First-principles data

a-Ga-Zn-O (cation ratio Ga:Zn = 2:1), Ga atom (bonded to 5 O at 1.84 to 2.04 Å), defect-free, melt-quenched sample 8
functional: r²SCAN
remark: such values missed their lab check; a learned potential made the glass; the sign means little, as η is near 1
⁷¹Ga quadrupolar coupling constant C_Q: 11.3 MHz
asymmetry parameter η of the electric field gradient tensor: 0.99

amorphous In-Ga oxide (In:Ga = 1:5), Ga atom (bonded to 5 O; 3.82 Å from the defect) at an O vacancy holding one H (charge +1; as H on metal; the missing O was bonded to 3 Ga; nearest metals Ga at 1.9 Å, Ga at 2.1 Å, Ga at 2.4 Å, Ga at 3.4 Å and Ga at 3.6 Å)
functional: LAK on r2SCAN geometries
remark: such values missed their lab check; a learned potential made the glass; includes a lasting rearrangement of the glass
⁷¹Ga quadrupolar coupling constant C_Q: 11.7 MHz

amorphous In-Ga oxide (In:Ga = 1:2), Ga atom (bonded to 5 O; 3.33 Å from the defect) at an O vacancy (charge +2; the missing O was bonded to 2 In and 1 Ga; nearest metals In at 2.1 Å, Ga at 2.2 Å, In at 2.5 Å, In at 2.9 Å and In at 3.1 Å)
functional: r²SCAN
remark: such values missed their lab check; a learned potential made the glass; includes a lasting rearrangement of the glass
⁷¹Ga quadrupolar coupling constant C_Q: 22.4 MHz
asymmetry parameter η of the electric field gradient tensor: 0.18

Ga2O3 (amorphous), Ga atom (bonded to 5 O at 1.87 to 2.06 Å), defect-free, melt-quenched sample 7
functional: r²SCAN
remark: such values missed their lab check; a learned potential made the glass
⁷¹Ga quadrupolar coupling constant C_Q: -19.9 MHz
asymmetry parameter η of the electric field gradient tensor: 0.22

amorphous phase of In-Ga-Zn-O with 2:3:1 cation stoichiometry, Ga atom (bonded to 5 O at 1.86 to 2.12 Å), defect-free, melt-quenched sample 8
functional: HSE06 on r2SCAN geometries
remark: such values missed their lab check; a learned potential made the glass
⁷¹Ga quadrupolar coupling constant C_Q: 22.9 MHz

a-Ga-Zn-O (cation ratio Ga:Zn = 5:1), Ga atom (bonded to 4 O; 3.79 Å from the defect) at interstitial H (charge -1; as H on metal; nearest metals Ga at 1.5 Å, Ga at 2.4 Å, Ga at 2.6 Å, Ga at 3.0 Å and Ga at 3.1 Å)
functional: r²SCAN
remark: such values missed their lab check; a learned potential made the glass; usually not the lowest form at this charge
⁷¹Ga quadrupolar coupling constant C_Q: 25.8 MHz
asymmetry parameter η of the electric field gradient tensor: 0.13

amorphous phase of In-Ga-Zn-O with 1:4:1 cation stoichiometry, Ga atom (bonded to 5 O at 1.86 to 2.04 Å) (the higher in coupling of 2 such), defect-free, melt-quenched sample 4
functional: HSE06 on r2SCAN geometries
remark: such values missed their lab check; a learned potential made the glass
⁷¹Ga quadrupolar coupling constant C_Q: 22.6 MHz